DFT results

the surface formed by adsorbing HCl on bare MgO(100) at an areal density of 8.5 nm⁻² (1.41 nm² cell) was studied in r2SCAN+rVV10 (remark: a rebuilt layer, which a real surface needn't reach), where its number of broken back bonds in the cell equals 20.